Crystal, Symmetry, System, Functional, Theoretical E_gap [eV]
orthorhombic NbCoP(100) slab, "Pnma, No. 62", slab thickness = 12.1 Å, PBEsol, 0.00